{"formula": "intermetallic TiTa2Mo5", "sg": "I4/mmm, tetragonal", "xc": "r2SCAN meta-GGA", "average volume per atom [Å³ per atom]": 16.2}
{"formula": "zinc-blende copper(I) iodide", "experiment": "band gap = 3.1 eV (γ, direct)", "xc": "r2SCAN meta-GGA", "calculated energy gap [eV]": 1.68}
{"formula": "BaPRu2Si", "sg": "I4mm, tetragonal", "case": "under uniaxial strain of -3% in the [001] direction", "xc": "HSE06 hybrid DFT", "electronic DOS in a window of about ±0.2 eV centered on the Fermi energy [states/eV per atom]": 0.302, "energy relative to the unstrained structure [meV/atom]": 4.067, "stress along the uniaxial loading direction (positive for tension) [GPa]": -2.219}
{"formula": "Ba2ReNiO6", "sg": "Fm-3m", "xc": "HSE06 hybrid DFT", "remark": "doubtful", "average volume per atom [Å³ per atom]": 13.0}
{"formula": "rhodium zinc arsenide Rh3Zn2As", "sg": "P-3m1, trigonal", "xc": "HSE06 hybrid DFT", "calculated energy gap [eV]": 0.00}
{"formula": "TaC", "sg": "P63/mmc", "case": "started as NiAs type", "experiment": "TaC (Fm-3m): formation enthalpy = -34 kcal/mol (298 K)", "xc": "PET-MAD-S 1.6 (machine-learned potential)", "formation enthalpy [eV per atom]": -0.37}
{"formula": "SrLaPSe", "sg": "R3m", "xc": "r2SCAN meta-GGA", "formation enthalpy [eV per atom]": -2.04}
{"formula": "Ta2Ir5Co", "sg": "Amm2", "xc": "DFT (PBEsol)", "average volume per atom [Å³ per atom]": 14.2}
{"formula": "rubidium thallium scandium selenide RbTlSc2Se4", "sg": "P-6m2, hexagonal", "xc": "HSE06 hybrid DFT", "formation enthalpy [eV per atom]": -1.62}
{"formula": "BBrO3Sn2", "sg": "P321, trigonal", "xc": "r2SCAN meta-GGA", "C13 [GPa]": 18.04, "C33 [GPa]": 40.44, "C44 [GPa]": 15.81, "Poisson's ratio (Hill)": 0.306, "aggregate compressional wave velocity VP [km/s]": 3.632, "polycrystalline shear wave velocity [km/s]": 1.921}
{"formula": "intermetallic YNi2Ga", "sg": "P63/mmc, hexagonal", "case": "-3% (0001) biaxial strain", "xc": "r2SCAN meta-GGA", "average volume per atom [Å³ per atom]": 15.7}
{"formula": "lanthanum cobalt hydride LaCoH5", "sg": "Immm, orthorhombic", "xc": "MS2", "electronic DOS in a window of about ±0.2 eV centered on the Fermi energy [states/eV per atom]": 0.112}
{"formula": "intermetallic Mo3CoPt2Ni2", "sg": "Pmmm, orthorhombic", "case": "cell parameters taken from Fe3CoPt2Ni2", "xc": "DFT (PBEsol)", "calculated energy gap [eV]": 0.00}
{"formula": "cubic spinel zinc gallate", "case": "uniaxial strain ∥ [001]: +1.6%, transverse dimensions constant", "xc": "vdW-DF3-opt1", "electron effective mass m* [m_e]": 0.22}
{"formula": "O8SSb8Te3", "sg": "P4/mmm, tetragonal", "xc": "MACE-MPA-0 (machine-learned potential)", "lowest Γ-point phonon frequency excluding acoustic modes (imaginary reported as negative) [1/cm]": -98.29}
{"formula": "intermetallic CaTiIrGa", "sg": "F-43m, cubic", "xc": "DFT (PBEsol)", "calculated Eg^dir [eV]": 1.158}
{"formula": "Hf2ZrPbO8", "sg": "P-42m", "xc": "AM05", "electron effective mass m* [m_e]": 0.90}
{"formula": "intermetallic Fe5Pt4Ni", "sg": "P4/mmm, tetragonal", "case": "under uniaxial strain of -0.75% in the [001] direction", "xc": "DFT (PBEsol)", "electronic DOS in a window of about ±0.2 eV centered on the Fermi energy [states/eV per atom]": 0.706, "spin polarisation near the Fermi level [%]": -41.31, "maximum atom-resolved spin moment [μB]": 2.874, "stress along the uniaxial loading direction (positive for tension) [GPa]": -1.739}
{"formula": "intermetallic Fe4PtPdNi2", "sg": "Cmmm, orthorhombic", "xc": "DFT (PBEsol)", "remark": "without LO-TO splitting", "ω_max(Γ) [1/cm]": 267}
{"formula": "zirconium niobium vanadium nitride ZrNbVN3", "sg": "Imm2, orthorhombic", "case": "-2.4% (001) biaxial strain", "xc": "DFT (PBEsol)", "average volume per atom [Å³ per atom]": 10.1}
{"formula": "chromium tin silicide Cr6SnSi", "sg": "P-3, trigonal", "xc": "HSEsol", "electronic DOS in a window of about ±0.4 eV centered on the Fermi energy [states/eV per atom]": 0.550}
{"formula": "intermetallic Ti4Ru", "sg": "I4/m, tetragonal", "xc": "DFT (PBEsol)", "formation enthalpy [eV per atom]": -0.32}
{"formula": "PtSe2Te2V", "sg": "P-3m1, trigonal", "case": "cell parameters taken from TaPtSe2Te2", "xc": "vdW-DF-cx", "magnetic moment [Bohr magnetons per atom]": 0.19}
{"formula": "BaAl2ZrO6", "sg": "P4/mmm", "xc": "r2SCAN meta-GGA", "average volume per atom [Å³ per atom]": 10.5}